formula; space group; theory; mixing energy relative to Al₂NP and In₂NP in the R3m structure [meV per atom]
rhombohedral AlIn₃N₂P₂; R3m; SevenNet-l3i5 (machine-learned potential); 22.18